At the DFT (r2SCAN) level, an O atom (bonded to 4 Zn at 1.94 to 2.10 Å) in Ga-Zn-O in the amorphous phase (Ga:Zn at. ratio 1:2) (undefected host, quenched structure no. 3) (remark: such values missed their lab check; a learned potential made the glass) shows a NQCC C_Q for ¹⁷O of -2.02 MHz and a quadrupolar asymmetry parameter ηQ of 0.52.
At the DFT (r2SCAN) level, an O atom (bonded to 2 Ga and 1 Zn; 3.28 Å from the defect) at an O vacancy holding one H (charge +1; as H on metal; the missing O was bonded to 1 Ga and 3 Zn; nearest metals Zn at 1.7 Å, Zn at 2.0 Å, Ga at 2.1 Å, Zn at 2.9 Å and Ga at 3.4 Å) in Ga-Zn-O in the amorphous phase (Ga:Zn at. ratio 1:1) (remark: such values missed their lab check; a learned potential made the glass; the sign means little, as η is near 1) shows a NQCC C_Q for ¹⁷O of 4.51 MHz and a quadrupolar asymmetry parameter ηQ of 0.96.
At the HSE06 on r2SCAN geometries level, an O atom (neighbours Ga at 1.83 Å (which has 5 O), Ga at 1.92 Å (4 O), Zn at 1.99 Å (5 O); 2.48 Å from the defect) at interstitial H (charge -1; as H on metal; nearest metals Ga at 1.7 Å, Ga at 1.8 Å, Zn at 2.7 Å, Zn at 3.0 Å and Ga at 3.1 Å) in Ga-Zn-O in the amorphous phase (Ga:Zn at. ratio 2:1) (remark: such values missed their lab check; a learned potential made the glass; usually not the lowest form at this charge) shows a NQCC C_Q for ¹⁷O of 4.84 MHz and a quadrupolar asymmetry parameter ηQ of 0.32.
At the DFT (r2SCAN) level, an O atom (bonded to 3 In and 1 Zn; 2.83 Å from the defect) at an O vacancy holding one H (charge -1; as H on metal; the missing O was bonded to 2 In and 2 Zn; nearest metals Zn at 1.8 Å, Zn at 2.0 Å, In at 2.1 Å, In at 2.6 Å and Zn at 3.8 Å) in a-InGaZnO₄ (remark: such values missed their lab check; a learned potential made the glass; it may ionize in a larger cell; metals trap two of the electrons, and in HSE06 such forms are almost never as stable as charge +1; the sign means little, as η is near 1) shows a NQCC C_Q for ¹⁷O of -2.29 MHz and a quadrupolar asymmetry parameter ηQ of 0.93.
At the HSE06 on r2SCAN geometries level, an O atom (bonded to 1 In and 2 Ga at 1.84 to 2.27 Å) in amorphous multicomponent oxide with In, Ga and Zn cations in a mole ratio of 1:2:1 (undefected host, quenched structure no. 5) (remark: such values missed their lab check; a learned potential made the glass) shows a NQCC C_Q for ¹⁷O of -3.94 MHz.
At the HSE06 on r2SCAN geometries level, an O atom (bonded to 1 In, 1 Ga and 1 Zn; 3.26 Å from the defect) at interstitial H (charge +1; as a hydroxyl; nearest metals Zn at 2.3 Å, In at 2.6 Å, Ga at 2.8 Å, Zn at 2.9 Å and Ga at 2.9 Å) in amorphous In-Ga-Zn oxide (In:Ga:Zn = 1:3:2) (remark: such values missed their lab check; a learned potential made the glass; includes a lasting rearrangement of the glass) shows a NQCC C_Q for ¹⁷O of 4.28 MHz.
According to HSE06 on r2SCAN geometries, an O atom (bonded to 2 In and 2 Zn at 2.03 to 2.23 Å) in amorphous multicomponent oxide with In, Ga and Zn cations in a mole ratio of 3:2:1 (undefected host, quenched structure no. 5) (remark: such values missed their lab check; a learned potential made the glass) has a NQCC C_Q for ¹⁷O of -3.70 MHz.
According to LAK on r2SCAN geometries, an O atom (bonded to 1 In, 1 Ga and 1 Zn; 3.19 Å from the defect) at an O vacancy holding two H (charge +2; as one H on metal and a hydroxyl; the missing O was bonded to 1 In, 1 Ga and 2 Zn; nearest metals Zn at 1.9 Å, Zn at 2.0 Å, Ga at 2.2 Å, In at 2.4 Å and Ga at 3.5 Å) in amorphous In-Ga-Zn oxide (In:Ga:Zn = 1:4:1) (remark: such values missed their lab check; a learned potential made the glass; the structure isn't a minimum in HSE06) has a NQCC C_Q for ¹⁷O of 5.45 MHz.
At the DFT (r2SCAN) level, an O atom (bonded to 2 Ga and 1 Zn; 1.72 Å from the defect) at an O vacancy holding two H (charge +2; as one H on metal and a hydroxyl; the missing O was bonded to 3 Ga; nearest metals Ga at 1.9 Å, Ga at 2.0 Å, Ga at 2.1 Å, Zn at 3.0 Å and Ga at 3.1 Å) in Ga-Zn-O in the amorphous phase (Ga:Zn at. ratio 5:1) (remark: such values missed their lab check; a learned potential made the glass) shows a NQCC C_Q for ¹⁷O of 4.31 MHz and a quadrupolar asymmetry parameter ηQ of 0.87.
According to HSE06 on r2SCAN geometries, an O atom (bonded to 1 In, 1 Ga and 2 Zn; 3.22 Å from the defect) at interstitial H (charge -1; as a hydroxyl; nearest metals Zn at 2.5 Å, In at 2.6 Å, Zn at 2.9 Å, In at 2.9 Å and Zn at 3.4 Å) in amorphous multicomponent oxide with In, Ga and Zn cations in a mole ratio of 1:1:4 (remark: such values missed their lab check; a learned potential made the glass; metals trap two of the electrons, and in HSE06 such forms are almost never as stable as charge +1; includes a lasting rearrangement of the glass; the sign means little, as η is near 1) has a NQCC C_Q for ¹⁷O of -1.99 MHz.
According to DFT (r2SCAN), an O atom (bonded to 2 In and 2 Zn; 2.80 Å from the defect) at an O vacancy holding one H (charge +1; as H on metal; the missing O was bonded to 2 In and 2 Zn; nearest metals Zn at 1.8 Å, Zn at 2.0 Å, In at 2.1 Å, In at 3.0 Å and In at 3.7 Å) in amorphous In-Zn oxide (In:Zn = 2:1) (remark: such values missed their lab check; a learned potential made the glass; includes a lasting rearrangement of the glass; the sign means little, as η is near 1) has a NQCC C_Q for ¹⁷O of 2.31 MHz and a quadrupolar asymmetry parameter ηQ of 0.97.
At the LAK on r2SCAN geometries level, an O atom (bonded to 1 In and 2 Ga; 3.08 Å from the defect) at interstitial H (charge -1; as a hydroxyl; nearest metals Ga at 2.5 Å, Ga at 2.6 Å, In at 2.7 Å, In at 3.2 Å and Ga at 3.2 Å) in In-Ga-O in the amorphous phase (In:Ga at. ratio 1:2) (remark: such values missed their lab check; a learned potential made the glass; metals trap two of the electrons, and in HSE06 such forms are almost never as stable as charge +1) shows a NQCC C_Q for ¹⁷O of 5.18 MHz.
At the DFT (r2SCAN) level, an O atom (bonded to 4 In; 2.94 Å from the defect) at interstitial H (charge +1; as a hydroxyl; nearest metals Zn at 2.5 Å, In at 2.6 Å, In at 2.7 Å, In at 2.9 Å and In at 3.1 Å) in amorphous In-Zn oxide (In:Zn = 5:1) (remark: such values missed their lab check; a learned potential made the glass; the sign means little, as η is near 1) shows a NQCC C_Q for ¹⁷O of 3.11 MHz and a quadrupolar asymmetry parameter ηQ of 0.94.
At the HSE06 on r2SCAN geometries level, an O atom (bonded to 2 Ga and 1 Zn; 3.78 Å from the defect) at an O vacancy with one H 2.6 Å away (charge -1; as H on metal; the missing O was bonded to 3 In; the metals nearest to the vacant site are In at 1.5 Å, In at 2.0 Å, In at 2.3 Å, Ga at 3.1 Å and Zn at 3.2 Å) in amorphous multicomponent oxide with In, Ga and Zn cations in a mole ratio of 2:3:1 (remark: such values missed their lab check; a learned potential made the glass; metals trap two of the electrons, and in HSE06 such forms are almost never as stable as charge +1) shows a NQCC C_Q for ¹⁷O of 4.64 MHz.
At the DFT (r2SCAN) level, an O atom (bonded to 3 Ga; 3.25 Å from the defect) at an O vacancy (charge +2; the missing O was bonded to 3 Ga; nearest metals Ga at 1.8 Å, Ga at 1.9 Å, Ga at 3.3 Å, Ga at 3.5 Å and Ga at 3.6 Å) in amorphous In-Ga oxide (In:Ga = 1:5) (remark: such values missed their lab check; a learned potential made the glass; includes a lasting rearrangement of the glass) shows a NQCC C_Q for ¹⁷O of 7.40 MHz and a quadrupolar asymmetry parameter ηQ of 0.28.
According to LAK on r2SCAN geometries, an O atom (bonded to 2 In and 2 Zn; 2.71 Å from the defect) at an O vacancy with one H 3.6 Å away (charge -1; as H on metal; the missing O was bonded to 1 In and 3 Zn; the metals nearest to the vacant site are In at 2.0 Å, Zn at 2.1 Å, In at 2.4 Å, In at 2.6 Å and Zn at 3.1 Å) in amorphous In-Zn oxide (In:Zn = 1:1) (remark: such values missed their lab check; a learned potential made the glass; it may ionize in a larger cell; metals trap two of the electrons, and in HSE06 such forms are almost never as stable as charge +1) has a NQCC C_Q for ¹⁷O of 3.57 MHz.
At the DFT (r2SCAN) level, an O atom (bonded to 3 Ga at 1.87 to 1.92 Å) (the lower in coupling of 2 such) in a-Ga₂O₃ (undefected host, quenched structure no. 8) (remark: such values missed their lab check; a learned potential made the glass) shows a NQCC C_Q for ¹⁷O of 4.01 MHz and a quadrupolar asymmetry parameter ηQ of 0.07.
According to HSE06 on r2SCAN geometries, an O atom (bonded to 1 In and 3 Zn; 3.13 Å from the defect) at an O vacancy holding one H (charge +1; as H on metal; the missing O was bonded to 2 In and 2 Zn; nearest metals Zn at 1.9 Å, In at 2.3 Å, Zn at 2.6 Å, In at 2.7 Å and Zn at 3.1 Å) in In-Zn-O in the amorphous phase (In:Zn at. ratio 1:2) (remark: such values missed their lab check; a learned potential made the glass) has a NQCC C_Q for ¹⁷O of -3.30 MHz.
According to HSE06 on r2SCAN geometries, an O atom (bonded to 1 In and 2 Zn; 2.89 Å from the defect) at interstitial H (charge +1; as a hydroxyl; nearest metals Zn at 2.3 Å, Zn at 2.4 Å, Zn at 2.8 Å, Zn at 2.9 Å and In at 2.9 Å) in amorphous In-Ga-Zn oxide (In:Ga:Zn = 1:3:6) (remark: such values missed their lab check; a learned potential made the glass) has a NQCC C_Q for ¹⁷O of 5.50 MHz.
At the HSE06 on r2SCAN geometries level, an O atom (bonded to 2 In and 2 Ga; 2.93 Å from the defect) at an O vacancy holding one H (charge +1; as H on metal; the missing O was bonded to 4 In; nearest metals In at 2.2 Å, In at 2.2 Å, In at 2.5 Å, In at 2.6 Å and Ga at 3.6 Å) in In-Ga-O in the amorphous phase (In:Ga at. ratio 2:1) (remark: such values missed their lab check; a learned potential made the glass) shows a NQCC C_Q for ¹⁷O of 3.42 MHz.
According to HSE06 on r2SCAN geometries, an O atom (bonded to 1 Ga and 3 Zn at 1.95 to 2.03 Å) in Ga-Zn-O in the amorphous phase (Ga:Zn at. ratio 1:5) (undefected host, quenched structure no. 3) (remark: such values missed their lab check; a learned potential made the glass) has a NQCC C_Q for ¹⁷O of 2.07 MHz.
According to HSE06 on r2SCAN geometries, an O atom (bonded to 2 In and 1 Ga; 3.34 Å from the defect) at an O vacancy holding two H (charge 0; as two H on metals; the missing O was bonded to 3 In and 1 Zn; nearest metals In at 2.0 Å, Zn at 2.1 Å, In at 2.2 Å, In at 2.3 Å and Zn at 3.6 Å) in amorphous multicomponent oxide with In, Ga and Zn cations in a mole ratio of 2:1:2 (remark: such values missed their lab check; a learned potential made the glass) has a NQCC C_Q for ¹⁷O of 5.43 MHz.
According to DFT (r2SCAN), an O atom (bonded to 1 In, 1 Ga and 2 Zn; 2.75 Å from the defect) at an O vacancy holding one H (charge -1; as H on metal; the missing O was bonded to 2 In and 2 Zn; nearest metals Zn at 1.9 Å, In at 2.1 Å, Zn at 2.7 Å, In at 3.0 Å and Ga at 3.2 Å) in amorphous multicomponent oxide with In, Ga and Zn cations in a mole ratio of 1:1:2 (remark: such values missed their lab check; a learned potential made the glass; metals trap two of the electrons, and in HSE06 such forms are almost never as stable as charge +1) has a NQCC C_Q for ¹⁷O of -1.23 MHz and a quadrupolar asymmetry parameter ηQ of 0.45.
At the HSE06 on r2SCAN geometries level, an O atom (bonded to 3 In and 1 Zn at 2.06 to 2.24 Å) in amorphous multicomponent oxide with In, Ga and Zn cations in a mole ratio of 4:1:1 (undefected host, quenched structure no. 7) (remark: such values missed their lab check; a learned potential made the glass) shows a NQCC C_Q for ¹⁷O of -3.09 MHz.